Calculated properties

elementary step HN(CH<sub>3</sub>)<sub>2</sub>* + * → N(CH<sub>3</sub>)<sub>2</sub>* + H* on Ru(0001)
functional: harmonic transition-state theory on RPBE//rev-vdW-DF2
log10 of the forward rate constant in s⁻¹ (200 °C): 3.2
log10 of the forward rate constant in s⁻¹ (300 °C): 5.0
log10 of the forward rate constant in s⁻¹ (400 °C): 6.3
log10 of the backward rate constant in s⁻¹ (300 °C, per site at unit coverages): 4.2
log10 of the reaction probability per collision from the gas (300 °C): -8.8